DFT results

compound & symmetry & system & functional & calculated energy band gap [eV] \\
\hline
Mo$_3$Co$_3$Al$_2$ & #155 & at 12 GPa & PBEsol & 0.00 \\